Relaxed structures from a DFT study of an O vacancy near the interface of amorphous Al2O3 on ZnO(11-20)

They can include metastable forms and reference structures, such as a clean host or a free molecule. Learned potentials proposed many of the starting structures, and made any amorphous part.

A reaction's end (Al50H2O138Zn64, charge +2), relaxed in r2SCAN:
254
Lattice="11.2082 0 0 0 10.4233 0 0 0 24.4161" pbc="T T T"
Zn 7.502 2.68 0.292
O 9.518 1.786 0.522
O 3.755 7.15 0.636
Zn 9.516 10.229 0.553
O 1.742 4.616 0.731
O 7.484 4.593 0.666
Zn 3.706 5.146 0.686
O 7.521 10.069 0.654
Zn 1.761 2.62 0.778
O 9.376 7.31 0.801
Zn 1.835 7.929 0.818
O 1.879 9.829 0.806
O 3.685 2.077 0.886
Zn 9.212 5.289 0.925
Zn 3.613 0.08 1.022
Zn 7.591 8.032 1.042
O 6.651 2.093 2.204
Zn 10.244 2.534 2.222
Zn 6.578 5.18 2.248
O 10.314 4.531 2.328
O 4.664 4.646 2.312
Zn 4.752 7.798 2.319
O 10.291 9.786 2.317
Zn 6.653 0.153 2.378
O 0.932 1.976 2.372
Zn 4.808 2.685 2.427
O 6.601 7.171 2.447
Zn 10.386 7.831 2.431
O 4.812 9.794 2.36
Zn 0.942 10.414 2.377
Zn 0.947 5.219 2.475
O 1.012 7.172 2.455
O 9.408 1.96 3.901
Zn 7.552 2.626 3.871
O 7.524 4.592 3.917
O 7.554 9.776 3.926
O 3.836 1.955 3.963
Zn 1.961 2.567 3.955
O 1.962 4.545 3.986
Zn 3.814 5.223 3.991
Zn 9.397 5.165 3.989
O 9.42 7.146 3.992
O 3.836 7.199 3.956
Zn 1.977 7.83 4.028
Zn 7.557 7.792 4.043
O 1.968 9.8 3.969
Zn 3.845 10.396 4.002
Zn 9.415 10.409 3.966
O 6.659 1.947 5.512
Zn 10.381 2.558 5.507
O 1.04 1.94 5.574
Zn 4.794 2.577 5.569
O 10.387 4.534 5.565
O 4.77 4.555 5.579
Zn 1.044 5.166 5.62
Zn 6.641 5.176 5.562
O 1.05 7.143 5.623
O 6.642 7.15 5.645
Zn 4.786 7.786 5.585
Zn 10.393 7.772 5.585
O 4.795 9.761 5.591
O 10.38 9.752 5.561
Zn 1.037 10.389 5.593
Zn 6.66 10.393 5.578
O 9.487 1.906 7.145
Zn 7.625 2.543 7.118
O 7.615 4.519 7.149
O 3.88 1.929 7.186
Zn 2.016 2.557 7.156
O 2.01 4.531 7.216
Zn 9.484 5.138 7.21
Zn 3.874 5.165 7.225
O 3.879 7.141 7.215
O 9.482 7.116 7.202
Zn 2.014 7.764 7.214
Zn 7.622 7.76 7.229
O 2.004 9.739 7.18
O 7.618 9.734 7.17
Zn 3.871 10.373 7.217
Zn 9.484 10.353 7.216
Zn 10.448 2.514 8.732
O 1.116 1.918 8.801
O 6.724 1.895 8.756
Zn 4.876 2.556 8.752
O 4.83 4.533 8.842
O 10.447 4.489 8.817
Zn 6.702 5.144 8.763
Zn 10.454 7.735 8.776
Zn 4.857 7.766 8.799
O 4.828 9.739 8.818
O 10.43 9.71 8.842
Zn 6.701 10.34 8.8
Zn 1.082 10.362 8.792
Zn 1.104 5.126 8.854
O 1.11 7.105 8.852
O 6.715 7.117 8.868
Zn 7.697 2.488 10.327
Zn 2.155 2.57 10.311
O 7.66 4.465 10.334
O 9.547 1.803 10.352
O 4.006 1.945 10.4
O 9.536 7.064 10.388
Zn 2.14 7.74 10.371
O 2.07 9.706 10.354
O 7.628 9.686 10.402
O 2.073 4.544 10.482
Zn 3.959 5.145 10.495
Zn 9.53 5.074 10.457
O 3.996 7.121 10.453
Zn 7.672 7.718 10.461
Zn 9.508 10.241 10.509
Zn 3.934 10.377 10.458
Zn 10.605 2.389 11.847
O 1.286 1.827 11.972
O 6.827 1.843 12.05
Zn 4.939 2.515 12.041
O 10.569 4.343 12.041
Zn 6.812 5.059 12.007
Zn 10.513 7.622 11.969
Zn 1.186 10.257 12.002
O 1.244 7.166 12.139
Zn 4.937 7.805 12.058
O 4.834 9.767 12.099
Zn 6.73 10.216 12.123
O 4.91 4.543 12.205
Zn 1.187 5.131 12.178
O 6.771 7.034 12.231
O 10.529 9.608 12.195
O 8.066 9.216 13.146
O 8.068 4.17 13.166
O 9.374 6.539 13.194
O 9.405 1.573 13.337
O 3.74 1.699 13.342
O 2.501 9.52 13.296
Al 2.18 2.473 13.413
Al 7.831 2.466 13.391
O 2.533 4.235 13.42
O 3.776 6.897 13.389
Al 7.933 7.508 13.542
Al 2.272 7.789 13.473
Al 9.751 4.831 13.616
Al 4.031 5.178 13.713
Al 4.008 0.004 13.821
Al 9.585 9.914 13.817
O 0.288 5.507 14.334
O 0.745 2.799 14.363
O 5.532 10.119 14.595
O 11.096 0.215 14.723
Al 10.468 2.006 14.76
O 6.911 2.062 14.841
O 9.873 8.353 14.925
O 5.254 4.735 15.023
O 1.367 8.03 14.996
O 9.642 3.688 15.054
Al 11.091 7.048 15.099
O 7.558 7.067 15.237
Al 1.447 4.316 15.26
O 8.634 0.054 15.354
Al 6.89 0.3 15.428
O 2.845 0.303 15.509
Al 1.349 9.805 15.456
O 2.929 5.53 15.618
O 2.634 3.021 15.947
Al 6.183 6.157 15.971
Al 6.384 3.187 16.064
Al 3.911 4.154 16.342
O 5.097 7.55 16.324
Al 8.914 7.703 16.395
Al 10.066 0.022 16.46
O 10.262 1.808 16.572
O 10.317 6.581 16.631
Al 10.152 3.576 16.747
O 7.061 4.773 16.683
Al 3.324 1.494 16.802
O 4.85 2.65 16.799
O 0.509 4.373 16.842
Al 3.57 6.711 16.987
O 0.464 9.782 17.034
O 6.63 10.22 17.14
O 7.371 2.422 17.455
O 4.591 5.314 17.57
H 7.638 7.565 17.64
O 9.396 9.109 17.562
O 1.898 6.751 17.683
Al 5.188 9.003 17.666
O 4.155 0.059 17.837
Al 0.336 5.893 17.917
O 9.328 4.35 18.124
Al 7.614 4.013 18.164
Al 6.91 1.066 18.44
O 2.274 1.539 18.376
O 3.989 7.867 18.428
Al 0.04 9.104 18.66
Al 8.003 9.066 18.722
O 2.838 4.074 18.914
O 10.989 7.331 19.011
Al 1.402 2.945 19.1
Al 4.534 4.485 19.147
Al 2.428 7.635 19.136
Al 2.974 0.093 19.155
O 8.34 0.357 19.195
O 6.286 4.079 19.323
O 1.762 9.24 19.275
O 6.234 9.174 19.265
O 10.88 2.332 19.368
O 0.465 4.738 19.403
Al 10.058 3.932 19.744
H 7.786 7.155 20.008
O 8.489 7.817 20.011
Al 9.673 1.194 20.104
O 6.167 1.484 20.123
O 8.586 2.831 20.136
O 10.54 9.936 20.088
Al 10.058 6.952 20.446
O 2.222 6.644 20.499
Al 5.719 10.208 20.625
Al 6.95 3.083 20.705
Al 2.27 4.793 20.659
O 3.925 10.252 20.713
O 9.481 5.298 20.812
O 1.754 3.004 20.876
O 4.166 4.758 20.856
O 11.04 7.681 21.725
O 6.824 4.461 21.849
O 10.04 1.105 21.921
Al 10.88 9.874 21.894
O 1.338 0.164 22.05
O 6.602 9.524 22.023
Al 1.58 7.092 22.141
Al 1.608 1.957 22.222
Al 5.205 5.076 22.22
O 1.701 5.263 22.335
Al 8.619 5 22.44
O 5.313 6.84 22.358
Al 3.077 10.118 22.368
O 8.337 6.865 22.649
Al 6.846 7.767 22.557
O 2.848 8.283 22.599
O 3.255 1.576 22.745
O 8.75 3.31 22.916
Al 10.029 2.244 23.296
O 10.121 9.234 23.404
O 0.573 2.74 23.47
O 10.173 5.391 23.53
Al 10.158 7.403 23.527
O 4.545 4.153 23.579
Al 4.381 7.941 23.58
O 4.419 9.826 23.641
O 6.067 1.574 23.665
Al 4.481 2.381 23.73
Al 0.729 5.107 23.759
Al 6.251 10.176 23.76
O 0.784 6.99 23.905
O 6.179 8.238 24.127

A reaction's end (Al50H2O138Zn64, charge +2), relaxed in r2SCAN:
254
Lattice="11.2082 0 0 0 10.4233 0 0 0 24.4161" pbc="T T T"
Zn 7.56 2.7 0.289
O 3.946 7.185 0.534
O 9.652 1.795 0.637
O 7.57 4.63 0.633
Zn 3.841 5.191 0.645
O 7.575 10.093 0.64
Zn 9.556 10.246 0.639
O 1.887 4.656 0.778
Zn 1.997 7.932 0.788
O 1.996 9.84 0.771
O 3.807 2.1 0.875
Zn 1.908 2.67 0.859
O 9.465 7.274 0.857
Zn 7.653 7.983 0.887
Zn 3.735 0.097 0.983
Zn 9.315 5.261 0.969
O 6.736 2.111 2.186
Zn 6.661 5.209 2.218
Zn 10.362 2.546 2.314
O 4.752 4.666 2.292
Zn 4.834 7.818 2.28
O 4.886 9.808 2.349
Zn 1.041 10.409 2.344
Zn 6.726 0.161 2.351
O 1.043 1.973 2.401
Zn 4.899 2.707 2.43
O 10.422 4.538 2.377
O 1.125 7.205 2.427
O 6.682 7.202 2.365
Zn 10.482 7.834 2.447
O 10.39 9.789 2.36
Zn 1.042 5.258 2.493
O 3.901 1.969 3.944
O 9.468 1.963 3.948
Zn 7.617 2.634 3.866
O 7.589 4.603 3.89
O 3.899 7.209 3.9
O 7.615 9.79 3.91
Zn 2.028 2.577 4.003
O 2.029 4.554 4.009
Zn 3.876 5.236 3.955
Zn 9.458 5.178 4.005
O 9.482 7.155 3.99
Zn 2.043 7.846 4.032
Zn 7.619 7.806 3.977
O 2.025 9.813 3.972
Zn 3.898 10.412 3.966
Zn 9.476 10.413 3.982
O 6.698 1.95 5.495
O 4.815 4.56 5.548
Zn 6.683 5.184 5.522
Zn 4.828 7.789 5.542
Zn 6.698 10.396 5.546
O 1.08 1.944 5.601
Zn 4.837 2.584 5.562
Zn 10.421 2.562 5.561
O 10.427 4.537 5.585
Zn 1.079 5.173 5.623
O 1.087 7.15 5.605
O 6.684 7.157 5.576
Zn 10.429 7.778 5.591
O 4.836 9.761 5.553
O 10.418 9.755 5.586
Zn 1.07 10.394 5.584
Zn 7.638 2.537 7.116
O 7.628 4.512 7.119
O 3.884 7.136 7.148
Zn 3.875 10.375 7.141
O 3.889 1.927 7.154
O 9.499 1.904 7.179
Zn 2.025 2.555 7.21
O 2.021 4.529 7.227
Zn 9.492 5.136 7.208
Zn 3.879 5.163 7.165
O 9.486 7.113 7.185
Zn 2.022 7.765 7.218
Zn 7.629 7.757 7.181
O 2.011 9.741 7.189
O 7.628 9.73 7.151
Zn 9.489 10.352 7.218
O 6.714 1.881 8.746
Zn 4.862 2.542 8.736
Zn 6.687 5.13 8.713
O 4.823 9.725 8.739
O 1.109 1.918 8.845
Zn 10.439 2.501 8.785
O 4.819 4.516 8.785
O 10.433 4.474 8.815
Zn 1.081 5.119 8.847
O 1.096 7.099 8.838
O 6.684 7.103 8.801
Zn 10.446 7.735 8.764
Zn 4.826 7.754 8.75
O 10.412 9.707 8.849
Zn 6.696 10.325 8.772
Zn 1.054 10.365 8.782
Zn 7.692 2.479 10.315
O 7.638 4.454 10.288
Zn 3.814 10.377 10.278
O 9.542 1.794 10.416
O 3.93 1.932 10.353
Zn 2.065 2.54 10.441
Zn 3.87 5.128 10.372
Zn 9.508 5.057 10.445
O 9.514 7.046 10.352
O 3.903 7.101 10.37
Zn 2.045 7.743 10.413
Zn 7.653 7.677 10.383
O 7.649 9.645 10.363
O 1.967 9.707 10.383
O 2.002 4.527 10.496
Zn 9.518 10.229 10.531
O 4.831 9.74 11.837
Zn 6.765 5.055 11.934
O 6.742 1.805 11.99
Zn 10.587 2.346 11.957
Zn 4.85 2.487 11.986
O 10.488 4.311 12.045
Zn 10.426 7.592 11.985
Zn 4.824 7.761 11.971
Zn 6.732 10.188 12.014
O 1.266 1.796 12.126
O 4.851 4.513 12.064
O 6.668 7.045 12.131
Zn 1.091 10.245 12.084
Zn 1.105 5.104 12.189
O 1.155 7.164 12.182
O 10.414 9.564 12.253
O 7.941 4.112 13.126
O 9.19 6.487 13.081
O 2.536 9.475 13.205
O 3.659 6.869 13.331
O 7.899 9.248 13.299
O 9.261 1.528 13.408
O 3.717 1.633 13.351
Al 7.707 2.415 13.361
O 2.451 4.219 13.425
Al 4.07 10.323 13.404
Al 3.965 5.147 13.499
Al 7.78 7.474 13.485
Al 2.181 7.81 13.53
Al 9.609 4.808 13.576
Al 2.159 2.415 13.695
Al 9.496 9.864 13.942
O 0.169 5.537 14.308
O 0.571 2.847 14.38
O 5.409 9.904 14.371
O 10.971 0.216 14.687
O 6.767 1.895 14.77
Al 10.357 1.956 14.806
O 5.013 4.781 14.9
O 9.702 8.211 14.891
O 1.216 8.114 15.045
O 9.505 3.727 15.051
O 7.361 6.863 15.123
Al 11.026 7.038 15.131
Al 6.757 0.085 15.225
Al 1.313 4.368 15.24
O 8.516 10.36 15.551
O 2.579 2.981 15.706
Al 0.915 9.812 15.721
O 2.331 0.323 15.791
O 2.692 5.539 15.757
Al 5.947 6.043 15.932
Al 6.281 2.9 16.099
Al 3.817 4.16 16.203
Al 8.715 7.419 16.214
O 4.908 7.534 16.244
O 6.892 4.571 16.528
O 10.125 1.9 16.625
O 10.236 6.54 16.642
Al 10.073 3.678 16.708
Al 3.145 1.481 16.816
O 4.681 2.64 16.786
O 0.445 4.404 16.851
O 6.242 10.254 16.878
Al 9.49 0.303 16.98
Al 3.415 6.7 16.988
O 10.969 9.695 17.245
O 7.28 2.255 17.471
O 4.573 5.315 17.461
Al 5.013 9.033 17.488
O 7.869 7.786 17.632
O 3.965 0.052 17.839
O 1.738 6.898 17.758
Al 7.501 3.927 18.026
Al 0.212 5.964 17.981
O 9.192 4.289 18.132
Al 6.812 0.761 18.316
O 2.212 1.668 18.44
O 3.96 7.861 18.426
O 8.508 0.02 18.5
Al 11.177 9.093 18.92
O 2.826 4.222 18.951
Al 7.823 8.756 19.019
Al 4.564 4.534 19.085
O 10.649 7.397 19.121
Al 2.886 0.198 19.201
Al 1.381 3.109 19.151
Al 2.427 7.694 19.184
O 6.172 9.457 19.165
O 6.29 4.021 19.271
O 1.693 9.293 19.303
O 0.364 4.769 19.351
H 5.671 6.867 19.419
O 10.929 2.377 19.457
H 6.285 6.457 19.525
Al 10 3.958 19.74
O 6.283 1.457 20.03
O 8.65 2.674 20.231
O 10.434 10.017 20.248
Al 9.859 1.315 20.351
O 2.205 6.667 20.511
O 8.207 7.942 20.529
Al 6.985 3.042 20.644
Al 5.651 10.335 20.628
Al 9.776 7.016 20.672
O 3.876 10.339 20.714
Al 2.436 4.838 20.756
O 4.277 4.778 20.828
O 1.802 3.09 20.925
O 9.457 5.252 20.867
O 6.919 4.388 21.819
O 11.066 7.73 21.762
O 6.65 9.682 21.907
Al 10.934 9.862 22.049
O 1.394 0.189 22.093
O 10.204 1.155 22.107
Al 5.349 5.11 22.173
O 5.502 6.873 22.188
Al 1.628 7.121 22.18
Al 7.133 7.84 22.169
Al 1.679 2.005 22.262
O 1.883 5.307 22.409
Al 3.127 10.132 22.423
Al 8.687 4.953 22.525
O 2.956 8.292 22.561
O 8.537 6.82 22.724
O 3.326 1.603 22.76
O 8.822 3.279 23.03
Al 10.16 2.313 23.454
O 0.702 2.837 23.536
O 4.657 4.192 23.535
Al 4.606 7.943 23.451
O 10.165 9.22 23.514
O 6.153 1.599 23.623
O 10.311 5.324 23.589
Al 10.234 7.369 23.598
O 4.536 9.828 23.613
Al 4.583 2.419 23.713
Al 6.375 10.187 23.677
Al 0.86 5.074 23.793
O 0.87 7.001 23.922
O 6.426 8.268 23.857

A reaction's end (Al50H2O138Zn64, charge +2), relaxed in r2SCAN:
254
Lattice="11.2082 0 0 0 10.4233 0 0 0 24.4161" pbc="T T T"
O 9.626 1.972 0.484
Zn 7.566 2.587 0.519
O 3.908 7.127 0.549
Zn 3.888 5.122 0.605
Zn 9.602 10.405 0.597
O 7.662 4.53 0.674
O 1.927 4.625 0.699
Zn 1.954 7.846 0.703
O 7.666 10.023 0.733
O 3.816 2.063 0.837
Zn 1.922 2.615 0.785
O 9.579 7.287 0.814
O 1.992 9.756 0.793
Zn 3.724 0.05 0.945
Zn 9.384 5.283 0.916
Zn 7.74 7.946 0.97
Zn 6.708 5.166 2.223
O 6.733 2.048 2.321
Zn 10.376 2.578 2.255
O 4.794 4.623 2.268
Zn 4.855 7.774 2.26
O 4.885 9.774 2.344
O 10.391 9.835 2.319
Zn 1.07 10.397 2.344
Zn 6.731 0.095 2.413
O 1.045 1.967 2.356
Zn 4.881 2.653 2.416
O 10.455 4.562 2.362
Zn 1.092 5.24 2.418
O 1.145 7.19 2.405
O 6.714 7.156 2.41
Zn 10.525 7.871 2.437
O 9.499 1.972 3.908
O 7.62 4.599 3.924
Zn 3.909 5.213 3.932
O 3.933 7.19 3.91
O 3.902 1.946 3.959
Zn 2.028 2.566 3.965
Zn 7.642 2.631 3.951
O 2.054 4.546 3.966
Zn 9.49 5.193 3.979
O 9.513 7.175 3.972
Zn 2.074 7.83 3.999
Zn 7.636 7.787 4.023
O 2.037 9.801 3.983
O 7.633 9.771 3.985
Zn 3.918 10.385 3.982
Zn 9.493 10.419 3.97
Zn 10.434 2.567 5.54
Zn 6.692 5.182 5.542
O 1.093 1.948 5.583
O 6.704 1.946 5.558
Zn 4.835 2.573 5.576
O 10.443 4.544 5.572
O 4.824 4.554 5.552
Zn 1.101 5.173 5.576
O 1.108 7.153 5.587
O 6.697 7.157 5.627
Zn 4.837 7.786 5.558
Zn 10.451 7.787 5.585
O 4.835 9.763 5.609
O 10.428 9.767 5.593
Zn 1.091 10.396 5.591
Zn 6.704 10.392 5.605
O 3.901 1.931 7.19
O 9.506 1.916 7.167
Zn 2.035 2.563 7.191
Zn 7.641 2.552 7.171
O 2.03 4.538 7.195
O 7.631 4.529 7.156
Zn 3.891 5.17 7.17
Zn 9.5 5.152 7.184
O 9.5 7.132 7.185
O 3.902 7.15 7.184
Zn 2.034 7.771 7.2
Zn 7.638 7.766 7.231
O 2.022 9.748 7.21
O 7.628 9.743 7.231
Zn 3.892 10.377 7.224
Zn 9.497 10.363 7.225
Zn 6.671 5.16 8.735
O 1.111 1.931 8.829
O 6.72 1.903 8.804
Zn 10.443 2.516 8.774
Zn 4.855 2.551 8.785
O 4.81 4.533 8.808
O 10.435 4.492 8.798
Zn 1.089 5.133 8.809
O 1.1 7.117 8.825
Zn 4.828 7.787 8.788
Zn 10.447 7.755 8.772
Zn 6.685 10.35 8.837
Zn 1.071 10.377 8.801
O 6.687 7.136 8.862
O 10.409 9.73 8.885
O 4.805 9.762 8.88
O 7.605 4.522 10.336
O 9.523 1.833 10.411
O 3.949 1.93 10.414
Zn 2.086 2.552 10.412
Zn 7.675 2.552 10.371
O 2.018 4.541 10.446
Zn 9.487 5.082 10.401
Zn 3.886 5.174 10.409
O 9.482 7.07 10.351
O 3.944 7.16 10.436
Zn 2.07 7.762 10.384
O 1.962 9.726 10.419
Zn 7.621 7.683 10.475
O 7.618 9.661 10.472
Zn 9.487 10.279 10.534
Zn 3.834 10.371 10.495
Zn 10.584 2.398 11.938
O 6.735 1.86 12.04
O 10.457 4.362 12.004
Zn 6.751 5.137 12.006
Zn 10.388 7.616 11.965
Zn 6.682 10.276 12.035
O 1.25 1.798 12.078
Zn 4.835 2.537 12.053
O 4.853 4.572 12.09
Zn 1.095 5.112 12.119
O 1.098 7.168 12.098
Zn 4.843 7.805 12.085
Zn 1.006 10.259 12.084
O 4.816 9.788 12.172
O 6.724 7.145 12.311
O 10.269 9.572 12.321
O 7.936 4.145 13.14
O 9.217 6.563 13.178
O 2.432 9.464 13.19
O 2.447 4.233 13.33
O 3.588 6.88 13.293
O 9.257 1.555 13.408
O 3.696 1.656 13.385
Al 7.694 2.452 13.431
Al 2.098 7.783 13.455
Al 2.142 2.46 13.635
Al 9.609 4.84 13.556
Al 3.941 5.18 13.554
Al 7.827 7.537 13.727
O 7.637 9.429 13.666
Al 3.873 10.355 13.73
Al 9.479 9.984 14.031
O 0.546 2.928 14.254
O 0.156 5.57 14.257
O 11.04 0.272 14.668
O 6.757 1.789 14.802
Al 10.377 2.034 14.774
O 5.068 4.679 14.855
O 9.544 8.281 14.948
O 5.082 9.929 14.934
O 9.502 3.759 15.018
Al 10.898 7.063 15.048
O 1.127 8.097 14.961
Al 1.31 4.405 15.159
Al 6.877 10.369 15.151
O 7.441 6.769 15.32
O 8.678 0.179 15.641
O 2.494 0.265 15.568
O 2.539 2.961 15.626
O 2.75 5.505 15.571
Al 1.012 9.801 15.619
O 4.92 7.361 15.88
Al 6.005 5.828 15.977
Al 3.821 4.112 16.13
Al 6.29 2.739 16.212
Al 8.723 7.432 16.424
O 10.383 2.047 16.574
O 6.945 4.333 16.649
O 10.267 6.561 16.622
Al 3.197 1.465 16.709
O 4.637 2.634 16.737
Al 10.117 3.799 16.657
Al 4.886 9.105 16.678
O 0.5 4.491 16.787
Al 3.46 6.7 16.768
O 6.583 9.767 16.805
Al 9.835 0.448 16.946
O 11.2 9.725 17.187
O 4.599 5.332 17.348
O 4.143 0.11 17.592
O 7.091 2.015 17.644
O 1.839 6.849 17.642
Al 0.31 5.995 17.938
O 8.106 7.851 17.919
O 3.963 8.039 17.969
Al 7.263 0.313 18.104
O 9.243 4.301 18.096
O 2.299 1.572 18.343
Al 7.618 3.608 18.257
O 8.997 0.462 18.491
O 2.86 4.176 18.793
Al 0.095 9.109 18.897
Al 4.548 4.614 19.002
Al 2.587 7.721 18.997
Al 3.143 0.123 19.051
Al 1.474 3.006 19.066
O 10.79 7.403 19.077
O 6.315 4.316 19.222
O 1.85 9.303 19.203
O 10.978 2.423 19.34
O 0.489 4.81 19.346
Al 7.132 8.049 19.302
O 6.601 9.796 19.423
H 5.881 7.074 19.452
Al 10.1 3.996 19.681
Al 9.817 1.267 19.998
O 8.572 2.781 19.999
H 6.596 4.648 20.126
O 10.583 10.022 20.235
O 2.283 6.748 20.378
Al 2.35 4.881 20.574
Al 9.833 7.028 20.563
O 4.04 10.276 20.636
O 4.222 4.879 20.726
O 8.164 7.728 20.709
Al 5.852 0.102 20.839
O 1.893 3.07 20.821
O 9.556 5.252 20.866
O 6.189 1.769 21.035
Al 7.431 2.865 21.397
O 6.942 4.621 21.659
O 11.035 7.64 21.753
O 10.215 1.399 21.9
O 1.469 0.225 22.036
Al 10.958 10.167 21.994
Al 5.284 5.124 22.097
Al 1.597 7.114 22.055
O 6.747 9.605 22.077
Al 1.811 2.008 22.174
O 1.802 5.313 22.25
O 5.489 6.865 22.276
Al 7.162 7.765 22.322
Al 3.196 10.096 22.316
Al 8.714 4.992 22.485
O 2.903 8.262 22.581
O 3.437 1.55 22.688
O 8.547 3.174 22.724
O 8.626 6.753 22.939
Al 10.171 2.634 23.308
O 10.24 9.401 23.434
O 0.842 2.769 23.465
O 4.712 4.133 23.464
Al 10.268 7.597 23.531
Al 4.584 7.91 23.488
O 10.314 4.615 23.568
O 4.548 9.773 23.597
Al 4.657 2.351 23.676
Al 0.882 4.956 23.692
Al 6.412 10.104 23.799
O 6.205 1.511 23.884
O 0.728 6.85 23.885
O 6.412 8.191 24.014
